DFT results

gas-phase reaction WOBr → WO + Br; a collision-limit estimate on r²SCAN-D4//PBE0-D3(BJ) with Lindemann falloff (remark: not checked against measurements; spin-orbit coupling is treated only roughly; a ground state's spin is unsure); decadic logarithm of the maximum rate coefficient in s⁻¹ at 300 °C in 100 Pa of N2 -28.6
gas-phase reaction TiCp2HMe → TiCp2 + CH4; CCSD(T)//PBE0-D3(BJ) (remark: not checked against measurements; the products need a change of spin); ΔH^‡(298 K), single step 68.4 kJ mol⁻¹
Zr at the (10-12)[1-210] symmetric tilt grain boundary of hcp Ru, one solute atom per 0.69 nm²; GGA-PBEsol (remark: the same calculation in r2SCAN missed its lab check); solute binding energy at the most stable site relative to a substitutional site in bulk Ru, negative if bound -1.04 eV
dissociation of adsorbed cyclo[C(C)CHCHCHCH] into cyclo[C(C)CCHCHCH]* and H* on Rh(211); RPBE//rev-vdW-DF2 (remark: not checked against measurements); reaction energy at infinite separation of the adsorbed species 0.58 eV
attack of aqueous OH⁻ on SiGe beneath its native oxide (modeled by the Si(OSiH3)(GeH3)2-GeH3 cluster) with rupture of the Si–Ge bond, 3 further explicit waters, etchant at 1 mol/L, associative path; PBE0-D3(BJ)/SMD//B3LYP-D4 (remark: this method missed its lab check; rough, as its top isn't a saddle; ωB97M-V's barriers for Ge and SiGe are far above those from measured etch rates); ΔG‡ at 25 °C (maximum rise in G from the reactants or any prior minimum) 38.6 kJ mol⁻¹; log10 of the per-bond transition state theory rate in s⁻¹ at 25 °C in 1 M etchant 6.0
the gas-phase dissociative electron attachment e⁻ + HCOOH → HOCH + O⁻, parent molecule: formic acid; PBE0-D3(BJ)//ωB97X-D3(BJ) (remark: not checked against measurements); thermodynamic energy threshold E_thr at 0 K 6.28 eV
gas-phase dissociation GaMe(iPr)⁺ → Ga(iPr)⁺ + CH3; ωB97M-V//ωB97X-D3(BJ) (remark: not checked against measurements); D(0 K) 2.70 eV
SiH2N(CH3)2 adsorbed on Si-terminated CoSi2(111); rev-vdW-DF2; net atoms-in-molecules (AIM) charge of the adsorbate -0.13 e; ΔΦ (after minus before adsorption) at one adsorbate per 1.12 nm² -0.88 eV; highest unscaled harmonic adsorbate frequency ω_max 3045 1/cm
amorphous phase of In-Ga-Zn-O with 1:3:6 cation stoichiometry, O atom (bonded to 2 Ga and 2 Zn at 1.92 to 2.03 Å), defect-free, quenched sample 3; LAK on r²SCAN geometries (remark: such values missed their lab check; a learned potential made the glass); C_Q(¹⁷O) -1.88 MHz
corundum (aluminum oxide), P dopant on an Al site (P_Al), charge +1, spin 1/2, about C3 symmetry, nucleus: Al with 6 O at 1.82 to 2.11 Å, 3.42 Å from the atom with the most spin, mean of 3 alike; HSE (remark: this charge is never the stable one); aluminum-27 nuclear quadrupole coupling eQV_zz/h 4.80 MHz; quadrupolar asymmetry parameter η_Q 0.25; spin density integrated over the atom's Voronoi cell 0.003 electrons; s-orbital spin population in the atom's PAW sphere 0.001 electrons; integrated p spin density inside the atomic PAW sphere 0.001 electrons; d contribution to the site's PAW-sphere spin magnetisation 0.001 electrons
EtSH adsorbed on Si(110), with one H on each top Si atom, coverage 0.80 per nm², intact; r²SCAN+rVV10; net QTAIM charge of the adsorbate 0.00 e; change in vacuum level on adsorption 0.07 eV
bare Co(0001), reaction Ru(tmm)(CO)3 → Ru(tmm)(CO)2* + CO* (Ru(tmm)(CO)3 = tricarbonyl(trimethylenemethane)ruthenium) at a full inhibitor layer of acetylacetone (enol) (bound by Hacac → C5H7O2* + ½ H2; 2.7 per nm²), less one molecule per cell,, 1.47 nm² cell, gas at 10 Pa; transition-state theory on rev-vdW-DF2//r²SCAN+rVV10 (remark: not checked against measurements; a higher saddle may lie on the way; from a constrained structure, not a true saddle; with estimated vibrations); log10 k_fwd (k_fwd in s⁻¹, adsorbed reactant) at 250 °C 7.3
IrCl3* + Si* -> IrCl2* + SiCl* on Ir (111); rev-vdW-DF2 (remark: this method missed its lab check; the barrier may be too low, as DFT didn't follow the whole path; a lower minimum lies just before the saddle); transition-state energy relative to the separately adsorbed reactants 0.04 eV
clean TiO2 anatase (101), ordered monolayer of the carboxylic acid C12H24O2 (R-COOH → RCOO* + H*, R = undecyl, H* on a surface anion), 5.17 molecules per nm², 2 per cell; optB88-vdW on rev-vdW-DF2 geometries (remark: this kind of calculation missed its lab check; such changes were mostly too negative); work function change upon coating (vacuum level shift, no band bending) -0.86 eV
a 3-atom Ru cluster on bare tetragonal W2N(001), of the β-Mo2N type, lowest flat-lying form; GGA-PBEsol (remark: the surface is metastable, as it has a lower form); smallest Ru-Ru separation within the cluster 2.61 Å; nearest-neighbor distance to a surface N atom 1.94 Å; Σq_Bader over the cluster atoms -1.24 e; cluster-projected net spin moment, Hirshfeld scheme 0.0 μB; cluster adhesion energy referenced to the unrelaxed gas-phase cluster in its supported shape (positive means bound) 14.47 eV
reaction Mo(CH2CHCH2)Cp(CO)2(g) + 18 N2O(g) → Mo(s) + 10 CO2(g) + 5 H2(g) + 18 N2(g); ωB97M-V with measured sublimation enthalpies (remark: this method missed its lab check); ΔH_298K for the reaction -55.50 eV
gas-phase dissociative ionization e⁻ + SiMe3(NHMe) → SiMe2(NHMe) + CH3⁺ + 2 e⁻; B2GP-PLYP-D3(BJ)//ωB97X-D3(BJ) (remark: not checked against measurements); thermodynamic energy threshold E_thr at 0 K 13.56 eV
gas-phase reaction ReF4 → ReF3 + F; a collision-limit estimate on r²SCAN-D4//PBE0-D3(BJ) (remark: not checked against measurements); maximum possible log10 k∞ at 200 °C, k∞ in s⁻¹ -35.6; maximum possible log10 k∞ at 300 °C, k∞ in s⁻¹ -26.4; maximum possible log10 k∞ at 400 °C, k∞ in s⁻¹ -20.0
Pb2ZrTiO6 (R3m), Cr on Zr's site; DD-RSH-CAM (remark: a further charge may be stable; this method missed its lab check); highest stable defect charge state 2 e; lowest stable charge state q -1 e
the first transition state in the aqueous cleavage of the Si-Si bond of Si(AsH2)(SiH3)(OH)-SiH3 (a cluster model of silicon with arsenic) by HF, 3 further explicit waters, etchant at 1 mol/L, associative path; at this point: Si-F forms and 2 H transfers; ωB97M-V/SMD//B3LYP-D4; WBI of the Si–Si bond to the leaving group 0.93; intrinsic atomic orbital (IAO) charge on the Si center 0.79 e; IAO-derived partial atomic charge on the Si being displaced 0.32 e; WBI of the forming Si–F bond 0.29
the gas-phase dissociation HfCl3(OPh) → HfCl2(OPh) + Cl; PBE0-D3(BJ)//ωB97X-D3(BJ) (remark: not checked against measurements); ΔE_diss(0 K) 5.23 eV
clean monoclinic WO3(001), ordered monolayer of the thiol C18H38S (R-SH → RS* + H*, R = octadecyl, H* on a surface anion), 1.84 molecules per nm², 1 per cell; rev-vdW-DF2 (remark: protons moved, so the layer isn't quite the equation's product); number of tail bonds in the gauche conformation 0 per cell; number of adsorbate–surface bonds averaged over the molecules 1 per molecule; S_ads–W_surf bond distance 2.82 Å
a parallel bilayer of WSi2N4 in AbBcBbA BcCaCcB stacking, sites lettered from the bottom, anions in capitals, in an applied vertical field D/ε0, positive upward, atoms held fixed, steps are vacuum above minus below, without the applied field's own drop; rev-vdW-DF2 (remark: not checked against measurements); electrostatic potential step at D/ε_0 = 2 V/nm 3259.7 mV
wurtzite Al0.75Sc0.25N doped with 33.3% Ga on the cation sites, stress-free, one quasi-random Al20Ga16Sc12N48 cell; r²SCAN+rVV10; mean Z* of Al normal to the c axis 2.62 e; average Born effective charge of Al along the c axis 2.73 e; mean Z* of Ga normal to the c axis 2.66 e; average Born effective charge of Ga along the c axis 2.77 e; mean Z* of Sc normal to the c axis 3.01 e; average Born effective charge of Sc along the c axis 3.26 e